ωB97M-V//ωB97X-D3(BJ) gives gaseous LaCl3(thf) (name: trichloro(tetrahydrofuran)lanthanum) a proportion of Cl 3p character in the vertically ionised molecular orbital of 96 % and a √⟨r²⟩ of the orbital emptied upon vertical ionization of 2.7 Å.
ωB97M-V//ωB97X-D3(BJ) predicts that gaseous PCl2(hmds) (name: (bis(trimethylsilyl)amino)dichlorophosphine) has a proportion of Cl 3p character in the vertically ionised molecular orbital of 34 %, a proportion of P 3p character in the vertically ionised molecular orbital of 31 %, a proportion of P 3s character in the vertically ionised molecular orbital of 17 %, a proportion of N 2p character in the vertically ionised molecular orbital of 9 % and a √⟨r²⟩ of the orbital emptied upon vertical ionization of 2.0 Å.